First-principles data

According to LDA, the Cu_{Fe} defect in B2 FeCo in No. 221 (on 1 of 16 sublattice sites) has a mean density of states in a window of roughly ±0.4 eV centred on EF of 0.945 states/eV per atom, a spin polarisation in the vicinity of the Fermi level of -63.71 %, a cell spin magnetic moment of 66.71 μB and a largest local magnetic moment (spin contribution) of 2.638 μB.

At the HSE06 level, Fe substituting for Ti in ZrTiTe4 in P2/m (1 in 4) shows a mean density of states in a window of roughly ±0.4 eV centred on EF of 0.202 states/eV per atom, a spin polarisation in the vicinity of the Fermi level of 14.67 %, a cell spin magnetic moment of 4.917 μB and a largest local magnetic moment (spin contribution) of 3.791 μB.

At the HISS level, Au2CuBa4 in No. 12 shows a mean density of states in a window of roughly ±0.4 eV centred on EF of 0.642 states/eV per atom.

At the HSE06 level, the Te_{Si}⁰ defect (4-fold site) in a sheet of Si2Te3 (30-atom supercell) shows a mean density of states in a window of roughly ±0.4 eV centred on EF of 0.258 states/eV per atom.

At the LDA level, the Li_{W} defect in WP2 in No. 36 (8.33% Li substitution) shows a mean density of states in a window of roughly ±0.4 eV centred on EF of 0.228 states/eV per atom.

According to r2SCAN+D3(BJ), a neutral Nb interstitial in NbAgIn2 in P4/mmm (32-atom cell) has a mean density of states in a window of roughly ±0.4 eV centred on EF of 0.408 states/eV per atom.

According to r2SCAN+D3(BJ), the Br_{O} defect (site 2 of 6) in ZrSc3O6 in No. 11 (on 1 of 24 sublattice sites) has a mean density of states in a window of roughly ±0.4 eV centred on EF of 0.110 states/eV per atom.

At the mTASK level, CuBa2O2ClBr in No. 42 shows a mean density of states in a window of roughly ±0.4 eV centred on EF of 0.130 states/eV per atom.

According to PBEsol, the Sb_{Te} defect (site 1 of 2) in Pt3SSe3Te2 in No. 1 (on 1 of 8 sublattice sites) has a mean density of states in a window of roughly ±0.4 eV centred on EF of 0.310 states/eV per atom.

According to PBEsol, a neutral Pd vacancy in PtPd2Cu9 in P4/mmm (48-atom cell) has a mean density of states in a window of roughly ±0.4 eV centred on EF of 0.409 states/eV per atom.

According to vdW-DF3-opt2, the Ta_{Ti} defect (site 1 of 2) in MoTi2C3 in No. 62 (on 1 of 16 sublattice sites) has a mean density of states in a window of roughly ±0.4 eV centred on EF of 0.349 states/eV per atom.

According to r2SCAN, a neutral Ta vacancy (site 1 of 2) in HfTa2VC3 in R3m (28-atom cell) has a mean density of states in a window of roughly ±0.4 eV centred on EF of 0.443 states/eV per atom.

According to r2SCAN, the Re_{Ti} defect in B1 TiC (12.5% Re substitution) has a mean density of states in a window of roughly ±0.4 eV centred on EF of 0.329 states/eV per atom.

According to AM05, TaNb3C2 in Pmc21 has a mean density of states in a window of roughly ±0.4 eV centred on EF of 0.420 states/eV per atom.

According to rVV10, Se substituting for S (4-fold site) in Ir3S8 in R-3 (1 in 24) has a mean density of states in a window of roughly ±0.4 eV centred on EF of 0.274 states/eV per atom.

According to PBEsol, MgHfZrPd in P4mm has a mean density of states in a window of roughly ±0.4 eV centred on EF of 0.591 states/eV per atom.

According to HSE06, a neutral H interstitial in Sr4RuFeO8 in Cmmm (28-atom cell) has a mean density of states in a window of roughly ±0.4 eV centred on EF of 0.042 states/eV per atom, a spin polarisation in the vicinity of the Fermi level of -100 %, a cell spin magnetic moment of 15 μB and a largest local magnetic moment (spin contribution) of 4.074 μB.

According to LDA, the V_{Pt}⁰ defect in PtIr in No. 129 (32-atom supercell) has a mean density of states in a window of roughly ±0.4 eV centred on EF of 1.171 states/eV per atom.

According to r2SCAN, the V_{Sb}⁰ defect in Au2Ca2AsSb in No. 156 (24-atom supercell) (remark: doubtful) has a mean density of states in a window of roughly ±0.4 eV centred on EF of 0.114 states/eV per atom.

At the PBEsol level, the Al_{Ta}⁰ defect (site 3 of 3) in Al2CrTa3C2 in No. 156 (32-atom supercell) shows a mean density of states in a window of roughly ±0.4 eV centred on EF of 0.448 states/eV per atom.

According to PBEsol, the Zr_{Th} defect (8-fold site) in Pb3Th5 in No. 193 (on 1 of 20 sublattice sites) has a mean density of states in a window of roughly ±0.4 eV centred on EF of 0.963 states/eV per atom.

At the PBEsol level, the Au_{Ni} defect (site 3 of 3) in Ni7Nb in No. 187 (on 1 of 21 sublattice sites) shows a mean density of states in a window of roughly ±0.4 eV centred on EF of 1.334 states/eV per atom.

At the LDA level, the Be_{Al} defect (site 1 of 2) in D022 Al3Ta (6.67% Be substitution) shows a mean density of states in a window of roughly ±0.4 eV centred on EF of 0.221 states/eV per atom.

According to PBEsol, GaIn3Hf12 in No. 123 has a mean density of states in a window of roughly ±0.4 eV centred on EF of 0.795 states/eV per atom.

According to MGGAC, the V_{Ni}⁰ defect in Ni2SrSi in No. 59 (32-atom supercell) has a mean density of states in a window of roughly ±0.4 eV centred on EF of 0.461 states/eV per atom.

According to r2SCAN, the Hf_{Ca} defect in LaCaN4 in No. 5 (on 1 of 4 sublattice sites) has a mean density of states in a window of roughly ±0.4 eV centred on EF of 0.484 states/eV per atom.

According to PBEsol, CdZn2CuSc3Si2 in No. 38 has a mean density of states in a window of roughly ±0.4 eV centred on EF of 0.341 states/eV per atom and an energy relative to the composition-weighted average of Sc3CuZn3Si2 and Sc3CuCd3Si2 in their P-62m forms of 4.998 meV atom⁻¹.

At the HISS level, AlAuCaSr in No. 38 shows a mean density of states in a window of roughly ±0.4 eV centred on EF of 0.619 states/eV per atom.

According to r2SCAN-L, Co11Ir3 in No. 187 has a mean density of states in a window of roughly ±0.4 eV centred on EF of 1.039 states/eV per atom, a spin polarisation in the vicinity of the Fermi level of -35.00 % and a largest local magnetic moment (spin contribution) of 1.733 μB.

According to r2SCAN+SOC, the Sn_{Zr} defect in VTi2Zr2N5 in No. 166 (on 1 of 8 sublattice sites) (remark: doubtful: the cells may differ in a second way, such as a distortion that only some of them made, so their differences needn't come from the stated change) has a mean density of states in a window of roughly ±0.4 eV centred on EF of 0.431 states/eV per atom.

At the LDA level, a neutral Pt-on-Co antisite in Sc2Co3Pt in R-3m (24-atom cell) shows a mean density of states in a window of roughly ±0.4 eV centred on EF of 1.107 states/eV per atom, a spin polarisation in the vicinity of the Fermi level of -22.91 %, a cell spin magnetic moment of 6.826 μB and a largest local magnetic moment (spin contribution) of 0.732 μB.

According to LDA, the V_{Si}⁰ defect in IrMg2Si2 in No. 127 (40-atom supercell) has a mean density of states in a window of roughly ±0.4 eV centred on EF of 0.245 states/eV per atom.